Compound  Case  Theory  Remark  Result
N2 adsorbed on bare Ti(0001)  coverage 0.84 per nm², intact  rev-vdW-DF2  the same calculation in r2SCAN+rVV10 missed its lab check; the program warned about an electronic state  binding energy to the surface (negative if bound) -3.90 eV
pyridine adsorbed on β-Si3N4(0001) with 6.0 F and 6.0 NH per nm²  coverage 0.67 per nm², intact  CCSD(T)-corrected RPA+rSE//r²SCAN+rVV10  not checked against measurements  binding energy to the surface (negative if bound) -0.44 eV
CO on an unpassivated Si(100) wafer surface, p(2×2) with buckled dimers  coverage 0.85 per nm², intact  RPA+rSE@PBEsol//r²SCAN+rVV10  the same calculation in CCSD(T)-corrected RPA+rSE missed its lab check  binding energy to the surface (negative if bound) -0.74 eV
(3-aminopropyl)triethoxysilane adsorbed on amorphous Al2O3 with 7.2 OH per nm²  coverage 0.45 per nm², intact  ωB97M-V//r²SCAN+rVV10  not checked against measurements; one small patch, and a learned potential made the glass; the surface is metastable, as it has a lower form  binding energy to the surface (negative if bound) -2.42 eV
RuCp2 adsorbed on 4H-SiC(0001), with one H on each top Si atom  coverage 1.02 per nm², intact  HSE06-D3//r²SCAN+rVV10  not checked against measurements  binding energy to the surface (negative if bound) -0.51 eV
Zr(NMe2)4 adsorbed on fluorinated β-Ga2O3(010), with 2.9 terminal F and 8.7 bridging F per nm²  coverage 0.73 per nm², intact  ωB97M-V//r²SCAN+rVV10  not checked against measurements; the surface is metastable, as it has a lower form; a bond of the surface opens  binding energy to the surface (negative if bound) -4.16 eV
HCl adsorbed on fluorinated monoclinic ZrO2(-111), with 18.0 F per nm²  coverage 0.75 per nm², intact  ωB97M-V//r²SCAN+rVV10  not checked against measurements; the surface is metastable, as it has a lower form; a bond of the surface opens  binding energy to the surface (negative if bound) -0.38 eV
SiF4 on the Mo/Si-terminated (110) surface of tetragonal MoSi2  -  rev-vdW-DF2  this method missed its lab check  ΔE_ads (negative for stable adsorption) -0.28 eV; E_f [HF(g)/SiH4(g)/H2(g) reference] -5.43 eV
SiH3 on α-cristobalite SiO2(101) with 4.9 single silanols per nm²  coverage 0.61 per nm², intact  rev-vdW-DF2//r²SCAN+rVV10  the same calculation in r2SCAN+rVV10 missed its lab check  binding energy to the surface (negative if bound) -0.19 eV
AlCl3 on GaN(10-10) with every top Ga capped by one OH and every top N capped by one H  coverage 1.01 per nm², intact  rev-vdW-DF2//r²SCAN+rVV10  not checked against measurements; counts from the monomer, though the vapour can be largely dimers; at best metastable, as a reacted form is lower in r2SCAN+rVV10  binding energy to the surface (negative if bound) -2.14 eV
Ru(cymene)(chd) adsorbed on Ru(0001) precovered with 3.8 NH per nm²  1.59 nm² cell, chd: 1,3-cyclohexadiene, cymene: p-cymene  RPBE//rev-vdW-DF2  the same calculation in rev-vdW-DF2 missed its lab check on clean surfaces  ΔE_ads (negative for stable adsorption) 0.47 eV
NH3 adsorbed on Mo(110) precovered with 7.1 F per nm²  1.12 nm² cell  rev-vdW-DF2  this method missed its lab check on clean surfaces  ΔE_ads (negative for stable adsorption) -1.09 eV; change in adsorption energy relative to the clean surface (positive = weaker binding) 0.03 eV
adsorbed CH2CO on Rh(211)  -  RPBE//rev-vdW-DF2  the same calculation in rev-vdW-DF2 missed its lab check  ΔE_ads (negative for stable adsorption) -0.92 eV; E_f [CH4(g)/H2O(g)/H2(g) reference] 3.03 eV
acetone adsorbed on hydroxylated monoclinic HfO2(-111), with 2.3 terminal OH and 2.3 bridging OH per nm²  coverage 0.76 per nm², intact  r²SCAN+rVV10  not checked against measurements; a bond of the surface opens  binding energy to the surface (negative if bound) -1.34 eV
CO adsorbed on Pt(111)  -  optB88-vdW//rev-vdW-DF2  the same calculation in rev-vdW-DF2 missed its lab check  ΔE_ads (negative for stable adsorption) -1.82 eV; E_f [CH4(g)/H2O(g)/H2(g) reference] 0.81 eV
Si3H8 adsorbate on TaSi2(10-12), Si-terminated  -  rev-vdW-DF2  this method missed its lab check; some starts fell apart, so it may be short-lived  ΔE_ads (negative for stable adsorption) -1.15 eV; formation energy with SiH4(g) and H2(g) as reference states -0.99 eV
SiCl2I2 adsorbed on Si-terminated IrSi(011) (axes b < a < c)  -  RPBE//rev-vdW-DF2  the same calculation in rev-vdW-DF2 missed its lab check  ΔE_ads (negative for stable adsorption) 0.29 eV; formation energy ΔE_f with respect to gaseous HCl, SiH4, HI and H2 -2.20 eV
Al(CH3CH(CH2)CH3)2(CH2CHCH2) adsorbed on Al/Co-terminated CoAl(110)  -  optB88-vdW//rev-vdW-DF2  the same calculation in rev-vdW-DF2 missed its lab check; a bond is so stretched that an adsorbate may be little more than its pieces; the program warned about an electronic state; some starts fell apart, so it may be short-lived  ΔE_ads (negative for stable adsorption) -3.05 eV; ΔE_f (vs. Al(s), CH4(g), H2(g)) 5.19 eV
Al(Me-amd)(CH3)2 adsorbed on Al-terminated θ-CuAl2(001)  Me-amd: N,N'-dimethylacetamidinate  r²SCAN+rVV10//rev-vdW-DF2  the same calculation in rev-vdW-DF2 missed its lab check; some starts fell apart, so it may be short-lived  ΔE_ads (negative for stable adsorption) -1.99 eV; formation energy referenced to solid Al and gas-phase CH4, NH3 and H2 3.26 eV
ZnEt2 adsorbed on fluorinated bixbyite In2O3(111), with 3.4 bridging F per nm²  coverage 0.56 per nm², intact  r²SCAN+rVV10  not checked against measurements; at best metastable, as a reacted form is lower in r2SCAN+rVV10; a bond of the surface opens  binding energy to the surface (negative if bound) -1.34 eV
Hf(NEtMe)4 adsorbed on bare Cu2O(111)  coverage 0.81 per nm², intact  rev-vdW-DF2//r²SCAN+rVV10  not checked against measurements  binding energy to the surface (negative if bound) -3.08 eV
CO2 adsorbed on the Ir(111) surface precovered with 5.8 × 10^14 CO/cm²  1.03 nm² cell  optB88-vdW//rev-vdW-DF2  the same calculation in rev-vdW-DF2 missed its lab check on clean surfaces  ΔE_ads (negative for stable adsorption) -0.30 eV; change in adsorption energy relative to the clean surface (positive = weaker binding) -0.07 eV
CoCp(CO)2 adsorbed on bare Ge(100), with buckled dimers (p(2×2))  coverage 0.78 per nm², intact  HSE06-D3//r²SCAN+rVV10  the same calculation in r2SCAN+rVV10 missed its lab check  binding energy to the surface (negative if bound) -1.31 eV
acetone adsorbed on bare anatase TiO2(101)  coverage 0.86 per nm², intact  RPBE-D3//r²SCAN+rVV10  -  binding energy to the surface (negative if bound) -0.86 eV
NH3 adsorbed on a bare amorphous InGaZnO4 slab  coverage 0.86 per nm², intact  HSE06-D3//r²SCAN+rVV10  not checked against measurements; one small patch, and a learned potential made the glass  binding energy to the surface (negative if bound) -1.60 eV
adsorbed O2 on fluorinated bixbyite-phase Y2O3(111) with a bridging F density of 3.1 nm⁻²  coverage 0.52 per nm², intact  HSE06-D3//r²SCAN+rVV10  not checked against measurements  binding energy to the surface (negative if bound) -0.17 eV
Ni(CO)4/NiAl(110) adsorption system (Al/Ni-terminated, precovered with 22.4 Ni atoms nm⁻²)  0.94 nm² cell  optB88-vdW//rev-vdW-DF2  the same calculation in rev-vdW-DF2 missed its lab check on clean surfaces; the surface itself rearranges; an adsorbed state may be short-lived; it may split as it lands  ΔE_ads (negative for stable adsorption) -2.73 eV
SiCl4 on a fluorinated rutile SnO2(110) slab with 4.7 terminal and 4.7 bridging F per square nanometre  coverage 0.78 per nm², intact  ωB97M-V//r²SCAN+rVV10  not checked against measurements; depends on the slab's thickness; at best metastable, as a reacted form is lower in r2SCAN+rVV10  binding energy to the surface (negative if bound) -0.46 eV
SiMe3F adsorbed on bare Cu(111)  coverage 1.14 per nm², intact  r²SCAN+rVV10  this method missed its lab check  binding energy to the surface (negative if bound) -0.48 eV
CH2CCHCCH(ads) on PtSi(011) (b < a < c setting) with outermost Si layer  -  r²SCAN+rVV10//rev-vdW-DF2  the same calculation in rev-vdW-DF2 missed its lab check  ΔE_ads (negative for stable adsorption) -3.79 eV; formation energy with CH4(g) and H2(g) as reference states 6.54 eV
CH3C(CH2)CH3(ads) on nitrogen-terminated ε-TaN(10-11)  -  rev-vdW-DF2  this method missed its lab check  ΔE_ads (negative for stable adsorption) -1.93 eV; formation energy with CH4(g) and H2(g) as reference states 1.37 eV
NH3 adsorbed on Co/Si-terminated CoSi2(110)  -  rev-vdW-DF2  this method missed its lab check  ΔE_ads (negative for stable adsorption) -1.03 eV